Computed values

[LAK on r2SCAN geometries] amorphous In-Ga oxide (In:Ga = 1:1), O atom (neighbours Ga at 1.84 Å (which has 3 O), Ga at 1.88 Å (4 O), In at 2.10 Å (5 O); 3.09 Å from the defect) at an O vacancy (charge +1; the missing O was bonded to 3 Ga; nearest metals Ga at 1.8 Å, Ga at 2.5 Å, Ga at 2.7 Å, In at 3.0 Å and Ga at 3.3 Å) (remark: not checked against measurements; a learned potential made the glass; it may ionize in a larger cell; this form is never the stable one in HSE06): isotropic ¹⁷O hyperfine coupling = -85.0 MHz, principal ¹⁷O hyperfine value (smallest in size) = -78.0 MHz, principal ¹⁷O hyperfine value (middle in size) = -78.0 MHz, principal ¹⁷O hyperfine value (largest in size) = -99.0 MHz
[optB88-vdW//r2SCAN+rVV10] amorphous SiO2 with 4.1 OH per nm², tris(acetylacetonato)ruthenium adsorbed on a full inhibitor layer of acetic acid (bound by AcOH + OH* → C2H3O2* + H2O; 3.4 per nm²), 1.45 nm² cell (remark: not checked against measurements; crowded by its periodic images; one patch of a glass that a learned potential made; the slab has a lower form): molecular adsorption energy (negative if bound) = -1.71 eV